Calculated properties

DFT (PBEsol) gives perovskite BaZrS3 (Pnma) (+1.5% biaxial strain in the (010) plane) a maximum first-shell Ba–neighbour separation r_max of 3.442 Å and an out-of-plane strain ε⊥ for the (010) orientation of -0.933 %.
DFT (PBEsol) predicts that Ba4P2FCl (C2/m) (-0.5% biaxial strain in the (010) plane) has a maximum first-shell Ba–neighbour separation r_max of 3.261 Å and an out-of-plane strain ε⊥ for the (010) orientation of 0.342 %.
r2SCAN meta-GGA gives barium zinc fluoride (BaZnF4) (Cmc2_1) (+1% uniaxial strain along [100]) a maximum first-shell Ba–neighbour separation r_max of 2.993 Å and a mean lateral strain ε_lat of -0.471 %.
r2SCAN meta-GGA gives Ba3ZrTi2O9 (Pmm2) (at 3 GPa) a maximum first-shell Ba–neighbour separation r_max of 2.973 Å and a relative volume change of -1.983 %.
DFT (PBE) predicts that ordered Ba0.5Sr0.5ZrO3 (Imm2) has a maximum first-shell Ba–neighbour separation r_max of 3.248 Å.
DFT (PBEsol) gives YBa2Cu3O7 (Pmmm) a maximum first-shell Ba–neighbour separation r_max of 2.980 Å.
DFT (PBEsol) predicts that BaO6BrCl (Cc) (+1.6% biaxial strain in the (010) plane) has a maximum first-shell Ba–neighbour separation r_max of 3.007 Å and an out-of-plane strain ε⊥ for the (010) orientation of -2.252 %.
DFT (PBE) gives BaAu2PbO4 (C2/m) (-0.75% biaxial strain in the (001) plane) a maximum first-shell Ba–neighbour separation r_max of 2.776 Å and an out-of-plane strain ε⊥ for the (001) orientation of 0.777 %.
DFT (PBE) predicts that ordered Ba0.5Sr0.5TiO3 (Imm2) (+2.4% biaxial strain in the (010) plane) has a maximum first-shell Ba–neighbour separation r_max of 3.098 Å and an out-of-plane strain ε⊥ for the (010) orientation of -1.557 %.
r2SCAN meta-GGA gives ordered Ba0.5Ca0.5Mg2P2 (P2/m) (+1% biaxial strain in the (100) plane) a maximum first-shell Ba–neighbour separation r_max of 3.221 Å and an out-of-plane strain ε⊥ for the (100) orientation of -0.538 %.
DFT (PBEsol) predicts that Ba5P4 (Pnma) (-0.8% uniaxial strain along [001]) has a maximum first-shell Ba–neighbour separation r_max of 3.988 Å and a mean lateral strain ε_lat of 0.186 %.
r2SCAN meta-GGA gives ordered BaHf0.75Zr0.25S3 (P-1) (-2% uniaxial strain along [001]) a maximum first-shell Ba–neighbour separation r_max of 3.455 Å and a mean lateral strain ε_lat of 0.540 %.